Computed values

DFT (r2SCAN) run on V2RuB2 (vanadium ruthenium boride) (No. 127) (remark: the magnetic order is undecided) finished: maximum magnetic moment on an individual atom = 0.25 μ_B, saturation magnetic polarisation J_s = 0.16 T, magnitude of the spin polarization at the Fermi level = 4 %, E(lowest non-FM order) − E(FM) = 1 meV per magnetic atom
DFT (r2SCAN) run on GeSi7 (P1), (111) surface finished: surface formation energy = 1.52 J m⁻²
DFT (r2SCAN) run on ScInO3 (scandium indium oxide) (No. 148) finished: ρ = 5.65 g cm⁻³, formation energy with respect to competing phases = 37 meV per atom, cohesive energy E_c = 5.81 eV per atom
DFT (r2SCAN) run on Ti9O2N4(11-26) surface (No. 165) finished: surface formation energy = 2.30 J m⁻²
DFT (r2SCAN) run on intermetallic Sm4Cd3 (No. 139) finished: atomic volume = 28.4 Å3/atom
DFT (r2SCAN) run on Ba2TaO4 (barium tantalum oxide) (No. 139) finished: rigidity modulus = 57 GPa, modulus of elasticity in tension = 149 GPa
DFT (r2SCAN) run on double perovskite Ba2ScSbO6 finished: net magnetization = 0.00 μ_B/atom
r²SCANh run on RbCu2S3 (Cmcm) (remark: the crystal is unstable) finished: energy released on O2 uptake = 5.87 eV per molecule